Calculated properties

CCSD(T)//ωB97X-D3(BJ) run on gas-phase dissociative ionization e⁻ + Mo(EtCp)H2 → Mo(EtCp)H + H⁺ + 2 e⁻ (remark: not checked against measurements; a ground state's spin is unsure) finished: thermochemical threshold at 0 K = 16.36 eV
CCSD(T)//ωB97X-D3(BJ) run on electron-induced heterolytic dissociation Co(CO)2(NO)(PH3) → Co(CO)(NO)(PH3)⁻ + CO⁺ in the gas phase (remark: not checked against measurements; some of this molecule's thresholds have a large triples correction) finished: thermochemical threshold at 0 K = 14.54 eV
r2SCAN-D4//ωB97X-D3(BJ) run on the gas-phase ion-pair formation e⁻ + La(NMe2)2(OH) → La(NMe2)(OH)⁺ + NMe2⁻ + e⁻ (remark: not checked against measurements) finished: thermochemical threshold at 0 K = 7.39 eV
ωB97M-V//ωB97X-D3(BJ) run on gas-phase ion-pair formation e⁻ + Nb(O)Et3 → NbEt3⁺ + O⁻ + e⁻ (remark: not checked against measurements) finished: thermochemical threshold at 0 K = 11.72 eV
B2GP-PLYP-D3(BJ)//ωB97X-D3(BJ) run on gas-phase dissociative ionization e⁻ + Sb(NHMe)3 → Sb(NHMe)2 + NHMe⁺ (rearranged) + 2 e⁻ (remark: not checked against measurements) finished: thermochemical threshold at 0 K = 8.56 eV
ωB97M-V//ωB97X-D3(BJ) run on the gas-phase ion-pair formation e⁻ + Y(OAc)3 → Y(OAc)2⁺ + OAc⁻ + e⁻ (remark: not checked against measurements) finished: thermochemical threshold at 0 K = 8.14 eV
CCSD(T)//ωB97X-D3(BJ) run on fragmentation of the vapor-phase tetrahydrofuran adduct AlF3·THF on electron capture into a neutral fluorine atom and [AlF2·THF]⁻ (a cluster of weakly bound fragments), thf: tetrahydrofuran (remark: not checked against measurements) finished: thermochemical threshold at 0 K = 6.01 eV
PBE0-D3(BJ)//ωB97X-D3(BJ) run on gas-phase dissociative ionization e⁻ + NbCl5(NHMe2) → NbCl4(NHMe2) + Cl⁺ + 2 e⁻ (remark: not checked against measurements) finished: thermochemical threshold at 0 K = 15.85 eV
PBE0-D3(BJ)//ωB97X-D3(BJ) run on gas-phase dissociative electron attachment e⁻ + SbMe2(OSiMe3) → SbMe2⁻ + OSiMe3 (remark: not checked against measurements) finished: thermochemical threshold at 0 K = 2.79 eV
PBE0-D3(BJ)//ωB97X-D3(BJ) run on gas-phase ion-pair formation e⁻ + AlCl2(NMe2) → AlCl2⁻ + NMe2⁺ (rearranged) + e⁻ (remark: not checked against measurements) finished: thermochemical threshold at 0 K = 7.44 eV
r2SCAN-D4//ωB97X-D3(BJ) run on the gas-phase dissociative ionization e⁻ + SnMe3(NMe2) → SnMe3 + NMe2⁺ (rearranged) + 2 e⁻ (remark: not checked against measurements) finished: thermochemical threshold at 0 K = 8.41 eV
r2SCAN-D4//ωB97X-D3(BJ) run on gas-phase dissociative ionization e⁻ + Pt(C2Me2)(CO)2 → Pt(C2Me2)(CO) + CO⁺ + 2 e⁻, C2Me2: 2-butyne (remark: not checked against measurements) finished: thermochemical threshold at 0 K = 15.45 eV